{"compound": "the product complex of the gas-phase protolysis TaH3Cl2 + H2 → TaH4Cl + HCl", "system": "singlet", "method": "ωB97X-D3(BJ)", "entropy change from the isolated reactants at 298 K and 1 bar [J/(mol K)]": -99.2, "net charge of the first reactant fragment from Hirshfeld population analysis [e]": -0.01}
{"compound": "reaction Ir(C2H4)2(acac)* → Ir(C2H4)2* + acac* on Ir(111) precovered with 11.2 Al per nm²", "system": "1.61 nm² cell, acac: acetylacetonate", "method": "optB88-vdW//rev-vdW-DF2", "remark": "the same calculation in rev-vdW-DF2 missed its lab check on clean surfaces' barriers; the surface itself rearranges; the search may have missed a lower arrangement of the layer; DFT didn't follow the whole path", "ETS − E(gas-phase reactant) [eV]": -3.41}
{"compound": "an N vacancy near the interface of Si3N4 on the polar faces of Al0.25Ga0.75N", "system": "3.9 Å into the Al0.25Ga0.75N from interface 1, the metal face, (0001), of Al0.25Ga0.75N against Si3N4, at a site bonded to 4 Ga", "method": "DFT-r2SCAN", "remark": "one site in one model; the same calculation in HSE06 missed its lab check", "effective correlation energy U for defect charge q = +2 [eV]": -0.03, "effective correlation energy U for defect charge q = +1 [eV]": 2.29, "effective correlation energy U for defect charge q = 0 [eV]": 0.34}
{"compound": "hydroxylated bixbyite In2O3(111) surface with a bridging OH density of 3.4 nm⁻²", "system": "reaction OH* + AcOH → OAc* + H2O (surface group's replacement), 1.78 nm² cell", "method": "r2SCAN+rVV10", "remark": "the product isn't quite the equation's", "zero-point vibrational energy (ZPVE) correction to the reaction energy between separated reactants and separated products [eV]": -0.08}
{"compound": "Sc-doped polar orthorhombic HfO2 (Pca2₁) with Sc on 6.25% of cation sites and charge-compensating vacancies on 1.56% of O sites", "system": "clamped to the polar phase's (111) plane at -1% biaxial strain, in its own lowest orientation, one quasi-random Hf30Sc2O63 cell", "method": "r2SCAN+rVV10", "mean Bader charge on Sc atoms [e]": 2.11, "mean Bader charge on Hf atoms [e]": 2.73, "mean Bader charge on O atoms [e]": -1.36}
{"compound": "gaseous Sn(O)Me", "system": "name: methyloxotin", "method": "binary-encounter-Bethe (BEB) theory on G0W0 levels//ωB97X-D3(BJ)", "remark": "not checked against measurements", "total electron-impact ionization cross section at 10 eV [Å²]": 0.182, "total electron-impact ionization cross section at 12 eV [Å²]": 0.746, "total electron-impact ionization cross section at 15 eV [Å²]": 1.87, "total electron-impact ionization cross section at 20 eV [Å²]": 4.08, "total electron-impact ionization cross section at 30 eV [Å²]": 6.85, "total electron-impact ionization cross section at 50 eV [Å²]": 8.88}
{"compound": "C-type yttria", "system": "Y-site Al (AlY), charge +2, C2 symmetry, local vibrational mode: the highest of 2, mainly a stretch of O-Al", "method": "DFT-r2SCAN", "remark": "its lab check passed, but had no case like this; may lie within the host's longitudinal optical band", "vibrational frequency in the harmonic approximation [1/cm]": 648, "ω_harm (¹⁶O→¹⁸O, one O at 1.82 Å from defect Al) [1/cm]": 630}
{"compound": "bare, distorted (100) surface of cubic TaN", "system": "C atom (bonded to 3 H and C; one of 4 alike) of intact adsorbed SiH3(NiPr2), coverage 0.65 per nm²", "method": "r2SCAN ΔSCF on r2SCAN+rVV10 geometries", "remark": "its lab check passed, but had no case like this; the thin slab distorts; the surface is metastable, as it has a lower form; the slab is probably too thin, so it may be 0.4 eV off; at best metastable, as a reacted form is lower; the hole is probably overscreened in this small cell", "C 1s core-level binding energy relative to EF (calibrated against one experimental peak) [eV]": 285.67}